DFT results

* Pb₂ZrTiO₆ (PZT 50/50) (P4mm): MACE-MPA-0+D3(BJ) (machine-learned potential) energy per atom referenced to the Pmm2 structure -7.87 meV/atom